## InGaZnO4 in a low-density amorphous state at 4.75 g/cm³, O atom (of a hydroxyl; neighbours Ga at 1.96 Å (which has 4 O), In at 2.23 Å (5 O), Zn at 2.25 Å (4 O); H at 0.969 Å; 0.97 Å from the defect) at interstitial H (charge -1; as a hydroxyl; nearest metals Ga at 2.4 Å, Zn at 2.6 Å, In at 2.6 Å, Ga at 3.0 Å and Ga at 3.1 Å)
HSE06 ΔSCF on r2SCAN geometries results
remark: a learned potential made the glass; metals trap two of the electrons, and in HSE06 such forms are almost never as stable as charge +1; includes a lasting rearrangement of the glass; without the cell's charged background, about 0.2 eV higher per unit of positive charge
XPS chemical shift ΔEb of the O 1s level relative to its mean in the defect-free film: 1.88 eV